First-principles data

## NiAs-type AlAs (P63/mmc)
r2SCAN+rVV10 results
density of states within about 0.4 eV of the Fermi energy: 0.179 states/eV per atom

## Nb$_2$PtS$_4$Se$_2$ (C2/m)
optB86b-vdW results
density of states within about 0.4 eV of the Fermi energy: 0.175 states/eV per atom